First-principles data

HSE06 gives a (010)-oriented surface of monoclinic Au₂Ba₈P (C2/m) (9.9 Å thin film) a mean density of states in a window of roughly ±0.2 eV centred on E_F of 0.842 states/eV per atom.
r²SCAN predicts that a tin-on-bismuth substitution (site 2 of 2) in rhombohedral Bi₂FeMgO₆ (R3) (on 1 of 8 sublattice sites) has a unit-cell parameter a of 5.510 angstrom, a cell parameter along the c axis of 13.85 angstrom, an average bond length at the dopant site (6 nearest neighbors) of 2.124 angstrom and a relative variation of the volume per atom of -0.757 %.
PBEsol gives cubic CoRuMnSi (F4̄3m) a Debye characteristic temperature from elastic data of 522.1 K.
PBEsol gives a (001)-oriented surface of orthorhombic AlPdY (Pnma) (11.5 Å thin film) an E_vac − E_F of 3.32 eV.
r²SCAN gives a cadmium-on-silver substitution (site 2 of 2) in tetragonal SnAg₂MgTe₄ (I4̄) (on 1 of 8 sublattice sites) (remark: doubtful) a substitutional energy of -0.37 eV.
r²SCAN gives rock-salt cerium nitride a mean density of states in a window of roughly ±0.4 eV centred on E_F of 1.225 states/eV per atom.
r²SCAN+SOC gives Ag substituting for Au (8-fold site) in Sr3Au3Al2 (P21/m) (1 in 12) a mean density of states in a window of roughly ±0.4 eV centred on E_F of 0.547 states/eV per atom.
PBEsol gives Li substituting for Au (site 2 of 2) in MoPd12Au3 (P4/mmm) (1 in 6) a mean density of states in a window of roughly ±0.4 eV centred on E_F of 1.033 states/eV per atom.